1. reaction Ru(PhEt)(chd)* → Ru(PhEt)* + chd* on Ru(0001) precovered with 7.5 O per nm², 1.59 nm² cell, PhEt: ethylbenzene, chd: 1,3-cyclohexadiene: harmonic transition-state theory on RPBE//rev-vdW-DF2 (remark: the path may rise further; only an estimate, as no saddle converged; may be too fast, as any rise to the separated fragments isn't counted; the reactant is unbound in this method, so this means little) log10(k<sub>f</sub>/s⁻¹) at 200 °C 0.0, log10(k<sub>f</sub>/s⁻¹) at 300 °C 2.2, log10(k<sub>f</sub>/s⁻¹) at 400 °C 3.7
2. reaction Rh(acac)(cod)* → Rh(CH3C(O)CHC(CH2)O)(cod)* + H* on Rh(111) precovered with 11.4 Al per nm², 1.57 nm² cell, acac: acetylacetonate, cod: 1,5-cyclooctadiene: harmonic transition-state theory on RPBE//rev-vdW-DF2 (remark: a bond is so stretched that an adsorbate may be little more than its pieces; the layer has a lower arrangement that the search missed; the surface itself rearranges; the search may have missed a lower arrangement of the layer; may be too fast, as any rise to the separated fragments isn't counted) log10(k<sub>f</sub>/s⁻¹) at 200 °C -0.9, log10(k<sub>f</sub>/s⁻¹) at 300 °C 1.5, log10(k<sub>f</sub>/s⁻¹) at 400 °C 3.2
3. reaction AlH3(N(CH3)3)* → AlH3* + N(CH3)3* on Mo(110) precovered with 2.3 acac per nm², 1.75 nm² cell, acac: acetylacetonate: harmonic transition-state theory on RPBE//rev-vdW-DF2 (remark: it may split as it lands; the layer has a lower arrangement that the search missed; only an estimate, as no saddle converged; may be too fast, as any rise to the separated fragments isn't counted) log10(k<sub>f</sub>/s⁻¹) at 200 °C 7.7, log10(k<sub>f</sub>/s⁻¹) at 300 °C 8.9, log10(k<sub>f</sub>/s⁻¹) at 400 °C 9.7
4. ring cleavage of surface-bound cyclo[C(O)CCHCHCCCH<sub>2</sub>CH<sub>2</sub>] to give the open-chain species CHCHCC(O)CH<sub>2</sub>CH<sub>2</sub>CC* on Ir(100): harmonic transition-state theory on r2SCAN+rVV10//rev-vdW-DF2 (remark: the same calculation in rev-vdW-DF2 missed its lab check on barriers) log10(k<sub>f</sub>/s⁻¹) at 200 °C 3.6, log10(k<sub>f</sub>/s⁻¹) at 300 °C 5.3, log10(k<sub>f</sub>/s⁻¹) at 400 °C 6.5, log10 k<sub>r</sub> (s⁻¹) for the reverse reaction at 300 °C -3.0